Computed values

According to r²SCAN with HSE06 band edges, Zr3Lu4O12 (P1, no. 1) has a p-type limit of EF − EV of 2.13 eV and a depth of the n-type pinning level below EC of 1.13 eV. At the r²SCAN with HSE06 band edges level, BaDy2PdO5 (P4/mbm) (remark: only lower bounds) shows a p-type limit of EF − EV of 0.75 eV. According to r²SCAN with HSE06 band edges, Be2Si2As3P (C2, no. 5) has a p-type limit of EF − EV of -0.28 eV and a depth of the n-type pinning level below EC of 0.01 eV. At the r²SCAN with HSE06 band edges level, La4Zr3O12 (P1) shows a p-type limit of EF − EV of 1.57 eV and a depth of the n-type pinning level below EC of 1.49 eV. At the r²SCAN with HSE06 band edges level, marcasite-type ruthenium ditelluride (Pnnm, no. 58) shows a p-type limit of EF − EV of -0.94 eV and a depth of the n-type pinning level below EC of -0.44 eV. At the r²SCAN+rVV10 with HSE06 band edges level, In2ZnTe3Se (P1, no. 1) shows a p-type limit of EF − EV of 0.64 eV and a depth of the n-type pinning level below EC of 0.25 eV. At the r²SCAN+rVV10 with HSE06 band edges level, Zn4TeSe3 (R3m, no. 160) (remark: only lower bounds) shows a p-type limit of EF − EV of -0.87 eV and a depth of the n-type pinning level below EC of -0.10 eV. At the r²SCAN with HSE06 band edges level, ZnS (P3m1) shows a p-type limit of EF − EV of -0.34 eV and a depth of the n-type pinning level below EC of 0.16 eV. At the r²SCAN with HSE06 band edges level, La2TiO5 (Pnma) (remark: only lower bounds) shows a p-type limit of EF − EV of 1.68 eV and a depth of the n-type pinning level below EC of 0.29 eV. According to r²SCAN with HSE06 band edges, Mo4ThRb4O16 (C2/c, no. 15) has a p-type limit of EF − EV of 1.78 eV. According to r²SCAN+rVV10 with HSE06 band edges, thorium nitride iodide (ThNI) (P4/nmm, no. 129) has a p-type limit of EF − EV of 0.79 eV and a depth of the n-type pinning level below EC of -0.62 eV. At the r²SCAN+rVV10 with HSE06 band edges level, antifluorite sodium selenide (Fm-3m, no. 225) shows a p-type limit of EF − EV of 0.44 eV and a depth of the n-type pinning level below EC of -0.91 eV. According to r²SCAN+rVV10 with HSE06 band edges, germanium(II) oxide (GeO) (Pca2_1, no. 29) has a p-type limit of EF − EV of -0.66 eV and a depth of the n-type pinning level below EC of 1.00 eV. At the r²SCAN with HSE06 band edges level, Ti2Ca3O7 (Cmc2_1, no. 36) shows a p-type limit of EF − EV of 1.50 eV and a depth of the n-type pinning level below EC of -0.84 eV. According to r²SCAN with HSE06 band edges, phenacite-type germanium(IV) nitride has a p-type limit of EF − EV of 0.36 eV and a depth of the n-type pinning level below EC of -0.46 eV. At the r²SCAN with HSE06 band edges level, ZnDy2S4 (Pnma, no. 62) shows a p-type limit of EF − EV of 0.52 eV and a depth of the n-type pinning level below EC of 0.35 eV. At the r²SCAN with HSE06 band edges level, IrPTe (Pbca, no. 61) shows a p-type limit of EF − EV of 0.27 eV and a depth of the n-type pinning level below EC of -0.01 eV. According to r²SCAN with HSE06 band edges, yttrium pentaphosphate (YP5O14) (C2/c, no. 15) (remark: only lower bounds) has a p-type limit of EF − EV of 0.50 eV and a depth of the n-type pinning level below EC of 2.09 eV. According to r²SCAN with HSE06 band edges, CdMgSi2As4 (I-4, no. 82) has a p-type limit of EF − EV of -0.03 eV and a depth of the n-type pinning level below EC of 0.29 eV. According to r²SCAN with HSE06 band edges, Ag2LiPS4 (I-42m, no. 121) (remark: only lower bounds) has a p-type limit of EF − EV of -0.41 eV and a depth of the n-type pinning level below EC of 1.49 eV. According to r²SCAN+rVV10 with HSE06 band edges, Hg3MgTe4 (P-43m, no. 215) has a p-type limit of EF − EV of -0.04 eV and a depth of the n-type pinning level below EC of -0.28 eV. According to r²SCAN with HSE06 band edges, Ca2Se3O8 (P-1, no. 2) has a p-type limit of EF − EV of 0.99 eV and a depth of the n-type pinning level below EC of 1.59 eV. According to r²SCAN with HSE06 band edges, tetragonal yttrium niobate (I4_1/a, no. 88) has a p-type limit of EF − EV of 1.36 eV. According to r²SCAN with HSE06 band edges, Bi2Ba2O7 (Imma, no. 74) has a p-type limit of EF − EV of 0.86 eV and a depth of the n-type pinning level below EC of -1.47 eV.